First-principles data

PBE0-D3(BJ) run on the gas-phase reaction CrF3 → CrF2 + F finished: Cr-F distance to the leaving ligand in the reactant = 1.722 Å, total Wiberg-Mayer bond order to the leaving ligand = 0.76, relaxed force constant of the bond that breaks = 458 N/m, Bader charge on the leaving ligand in the reactant = -0.64 e, electronic dissociation energy to unrelaxed fragments = 458 kJ/mol